Simulation summary

At the r²SCAN level, an H atom (of a hydroxyl; nearest O at 0.975 and 2.18 Å; its O has Zn at 1.99 Å (which has 4 O), In at 2.28 Å (6 O), In at 2.38 Å (4 O)) at interstitial H (charge -1; as a hydroxyl; nearest metals Zn at 2.4 Å, In at 2.6 Å, In at 2.8 Å, In at 2.9 Å and In at 3.1 Å) in In-Ga-Zn oxide (amorphous, 5:1:6 metal atomic ratio) (remark: such values missed their lab check, which had only other elements; a learned potential made the glass; metals trap two of the electrons, and in HSE06 such forms are almost never as stable as charge +1; includes a lasting rearrangement of the glass) shows an electric quadrupole coupling constant C_Q of the ²H nucleus of 0.270 MHz and a quadrupolar asymmetry parameter η_Q of 0.06. According to LAK on r2SCAN geometries, an O atom (bonded to 1 In and 2 Ga; 3.14 Å from the defect) at an O vacancy (charge +2; the missing O was bonded to 2 In and 1 Ga; nearest metals In at 2.1 Å, In at 2.7 Å, Ga at 3.0 Å, Ga at 3.1 Å and Ga at 3.2 Å) in amorphous In-Ga oxide (In:Ga = 1:1) (remark: such values missed their lab check; a learned potential made the glass; includes a lasting rearrangement of the glass) has a ¹⁷O C_Q of -4.65 MHz. According to r2SCAN+rVV10, the etch step *NbCl4 + *Cl → NbCl5(g) (the Nb is an adatom, and takes Cl from the terrace) on Nb(110) with 4.9×10¹⁴ Cl/cm² on its terrace (1.23 nm² cell) (remark: not checked against measurements) has a reaction energy including product desorption of 6.66 eV. At the r2SCAN+rVV10 level, one He atom in vitreous GeS2 (at one cell's bottleneck, centred 2.38 Å from the nearest atom of the undisturbed glass, closest contact He to S 2.63 Å, at the transition state) (remark: a learned potential made the glass; a lower path may be missing) shows a highest harmonic frequency of the guest (host atoms fixed) of 370 cm^-1 and a harmonic wavenumber ν̃ of the 2nd highest guest mode in a rigid glass matrix of 140 cm^-1.